- CrMoCl6 (space group Fdd2, No. 43): GGA-PBE average volume per atom 25.5 Å^3/atom
- MnFeO3(OH) (space group Pc, No. 7): r2SCAN+rVV10 maximum on-site magnetic moment 3.76 μB, magnetisation μ0M 0.00 T, energetic preference for ferromagnetism over the lowest-lying alternative ordering -118.5 meV per magnetic atom